First-principles data

According to DFT (PBEsol), a neutral vacancy on the W sublattice in Ta6WC7 (C2/m, #12) (56-atom cell) has a density of states within about 0.4 eV of the Fermi level of 0.306 states/eV per atom. At the r2SCAN meta-GGA level, the (10-10) facet of Mg3Y3CuGe2 (P-62m, #189) (6.2 Å film) shows a mean distance to the nearest neighbour of 2.790 Å, a distance between the film's outermost nuclei of 5.013 Å and a shortest distance between two atoms of 2.691 Å. According to DFT (PBEsol), Hf2TiPt2NiAl3 (Amm2, #38) has a volume of 16 Å³/atom. At the r2SCAN meta-GGA level, a neutral Ba antisite on the Y site in BaYZn2Ge2 (P63/mmc, #194) (36-atom cell) shows a mean outward shift of the defect site's first shell of neighbours of 0.104 Å and a largest shift of a host atom of 0.153 Å. At the r2SCAN+SOC level, Ag substituting for Zn (6-fold site) in Ca3PtZn8 (R-3m) (1 in 32) shows a density of states within about 0.4 eV of the Fermi level of 0.410 states/eV per atom. According to PET-MAD-S 1.6 (machine-learned potential), SrPd2GaSi (P4/nmm, #129) has a shear modulus (Hill average) of 30.62 GPa, a Young's modulus (Hill average) of 82.88 GPa, an elastic constant C11 of 137.9 GPa, an elastic constant C12 of 57.05 GPa, an elastic constant C13 of 81.19 GPa and an elastic constant C33 of 135.7 GPa. According to PET-OMat-S (machine-learned potential), a neutral vacancy on the Al sublattice (7-fold site) in SrCu2Al3 (Cmcm, #63) (24-atom cell, from the pure elements) has a formation energy of 1.5 eV. At the r2SCAN meta-GGA level, ordered PdBiTe0.25Se0.75 (R3, #146) shows a calculated band gap of 0.0 eV. At the PET-OMat-S (machine-learned potential) level, Hf5Zn (Cmmm, #65) shows a bulk modulus of 94 GPa. At the DFT (PBEsol) level, Li4Cd4TiAg (P4/m, #83) (remark: doubtful: the cell and its end members may not have kept one structure) shows an energy of mixing from Li2Cd2Ag and Li2Cd2Ti in the P4/m structure of 54.51 meV/atom. According to DFT (PBEsol), a neutral vacancy on the Ta sublattice in Ba3Ta2TiO9 (P-3m1, #164) (45-atom cell) has a density of states within about 0.4 eV of the Fermi level of 0.139 states/eV per atom. At the r2SCAN+D3(BJ)-ATM level, the (10-10) facet of Mg3Pt2PdGa3 (P-62m, #189) (6.0 Å film) (remark: doubtful) shows a density of states within about 0.2 eV of the Fermi level of 0.533 states/eV per atom. At the SG4 level, α-FeSi2 shows a density of states within about 0.2 eV of the Fermi level of 0.398 states/eV per atom and a mean Fermi velocity of 2.336 10⁵ m/s. At the r2SCAN meta-GGA level, Ta2Nb3Ru5 (P2/m) shows a density of states within about 0.4 eV of the Fermi level of 0.558 states/eV per atom. At the HSE03 level, a neutral Sr antisite on the Al site (site 1 of 3) in SrZn2Al6 (P4/mmm, #123) (36-atom cell) shows a density of states within about 0.4 eV of the Fermi level of 0.369 states/eV per atom. According to CAM-B3LYP, rhombohedral ErOF has a largest spin moment on one atom of 2.955 μB. At the HISS level, the (0 1 0) facet of Ti5WGe2Si2 (Cmmm, #65) (8.7 Å film) shows a work function of 3.9 eV. According to HSE06 hybrid DFT, the (1 0 0) facet of Sc3Pt2Al (Immm, #71) (7.1 Å film) has a work function of 3.5 eV. According to HISS, Co3NiAg2Al6 (I4mm, #107) has a net magnetic moment of 0.3 μB/atom. According to DFT (PBEsol), a (100) slab of TiMo2Al2 (about 10 Å thick (on the ordered crystal's own axes), with Ge for the outermost Al) has a work function of 4.5 eV. According to DFT (PBEsol), Nb5S4 (I4/m, #87) has an elastic constant C33 of 268.5 GPa, an elastic constant C44 of 91.30 GPa, a Poisson's ratio (Hill average) of 0.294, a longitudinal speed of sound in a polycrystal of 6.110 km/s, a transverse speed of sound in a polycrystal of 3.301 km/s and an elastic Debye temperature of 428.2 K. At the DFT (PBEsol) level, a neutral vacancy on the Zr sublattice (next to 4 S and 2 Se) in a sheet of Zr3S2Se4 (27-atom cell, from the pure elements) shows a formation energy of 6.3 eV. According to HSE06 hybrid DFT, the (11-20) surface of Mg4IrPtIn2 (P-6m2) (4.6 Å film) (remark: doubtful) has a density of states within about 0.2 eV of the Fermi level of 0.366 states/eV per atom. According to DFT (PBEsol), SrPdSb (P63/mmc, #194) has a volume of 27 Å³/atom.